Calculated properties

When an O vacancy near the interface of amorphous SiO2 on β-Ga2O3(010) (2.4 Å into the β-Ga2O3 from interface 1, at a site bonded to 4 Ga) is calculated with DFT (r2SCAN) (remark: one site in one model; a metastable level in HSE06; the same calculation in HSE06 missed its lab check), the transition level above valence band of β-Ga2O3 (+2/+1) is 2.75 eV and the transition level above valence band of β-Ga2O3 (+1/0) is 2.09 eV.